Computed values

Calculations on a neutral Ti vacancy (site 2 of 2) in BST50 (space group R3m) (30-atom cell, from the pure elements) with optB88-vdW (remark: doubtful: it includes the strain energy of another functional's geometry) yield an energy of formation of 14.7 eV.
Calculations on the neutral Li interstitial in Y6InAlN8 (space group C2/m) (32-atom cell, from the pure elements) with PBEsol yield an energy of formation of 2.5 eV.
With r²SCAN, we obtain for a neutral vanadium-on-Ni antisite in MoPt2-type VNi2 (27-atom cell, Ni-rich) an energy of formation of 1.6 eV.
Calculations on a neutral Sr vacancy in SrCuP (space group P6_3/mmc) (24-atom cell, from the pure elements) with PET-OMAD-S (machine-learned potential) yield an energy of formation of 3.7 eV.